Computed values

the process COBr(g) + e⁻ → CBr(g) + O⁺(g) + 2e⁻ was studied in ωB97M-V//ωB97X-D3(BJ) (remark: not checked against measurements; unsure, as CCSD(T) disagrees), where its reaction threshold energy from thermochemistry at 0 K equals 21.45 eV.

Within r2SCAN-D4//ωB97X-D3(BJ), the gas-phase dissociative electron attachment e⁻ + WO2(OEt)2 → WO(OEt)2 + O⁻ (remark: not checked against measurements) is found to have a reaction threshold energy from thermochemistry at 0 K of 5.79 eV.

Within CCSD(T)//ωB97X-D3(BJ), fragmentation of a free NiCl molecule into the Ni⁻ anion and atomic chlorine upon electron capture (remark: not checked against measurements) is found to have a reaction threshold energy from thermochemistry at 0 K of 2.61 eV.

the dipolar dissociation (DD) channel e⁻ + TiClBr₃ → Br⁻ + [TiClBr₂]⁺ + e⁻ (gas phase) was studied in CCSD(T)//ωB97X-D3(BJ) (remark: not checked against measurements; some of this molecule's thresholds have a large triples correction), where its reaction threshold energy from thermochemistry at 0 K equals 8.68 eV.

Within B2GP-PLYP-D3(BJ)//ωB97X-D3(BJ), the gas-phase dissociative electron attachment e⁻ + TiF4(SMe2) → TiF4⁻ + Me2S (remark: not checked against measurements) is found to have a reaction threshold energy from thermochemistry at 0 K of -1.04 eV.

Within CCSD(T)//ωB97X-D3(BJ), the dipolar dissociation (DD) channel e⁻ + GeClI → I⁻ + [GeCl]⁺ + e⁻ (gas phase) (remark: not checked against measurements) is found to have a reaction threshold energy from thermochemistry at 0 K of 7.12 eV.

the gas-phase dissociative electron attachment e⁻ + WCp(CO)2(NO) → W(CO)2(NO) + Cp⁻ was studied in ωB97M-V//ωB97X-D3(BJ) (remark: not checked against measurements), where its reaction threshold energy from thermochemistry at 0 K equals 4.06 eV.

the gas-phase EI fragmentation MoFCl₄ + e⁻ → [MoCl₄]⁺ + F + 2e⁻ was studied in B2GP-PLYP-D3(BJ)//ωB97X-D3(BJ) (remark: not checked against measurements), where its reaction threshold energy from thermochemistry at 0 K equals 11.98 eV.

the process FeOCl₂(g) + e⁻ → FeOCl(g) + Cl⁺(g) + 2e⁻ was studied in PBE0-D3(BJ)//ωB97X-D3(BJ) (remark: not checked against measurements; the double hybrid and the other functionals disagree; a ground state's spin is unsure), where its reaction threshold energy from thermochemistry at 0 K equals 15.29 eV.

the gas-phase dissociative ionization e⁻ + Mo(MeCp)(NO) → Mo(MeCp)⁺ + NO + 2 e⁻ was studied in B2GP-PLYP-D3(BJ)//ωB97X-D3(BJ) (remark: not checked against measurements; a ground state's spin is unsure; spin-contaminated), where its reaction threshold energy from thermochemistry at 0 K equals 8.77 eV.

Within ωB97M-V//ωB97X-D3(BJ), the gas-phase dissociative electron attachment e⁻ + Rh(thd)(CO) → Rh(CO)⁻ + thd (thd: 2,2,6,6-tetramethyl-3,5-heptanedionato) (remark: not checked against measurements) is found to have a reaction threshold energy from thermochemistry at 0 K of 2.56 eV.

Within B2GP-PLYP-D3(BJ)//ωB97X-D3(BJ), the gas-phase DEA reaction OsBr₃ + e⁻ → OsBr₂ + Br⁻ (remark: not checked against measurements) is found to have a reaction threshold energy from thermochemistry at 0 K of -0.52 eV.